AgGaSSe in #38 / r²SCAN+D3(BJ) / mean density of states in a window of roughly ±0.2 eV centred on EF 0.200 states/eV per atom / average Fermi velocity 9.048 10⁵ m/s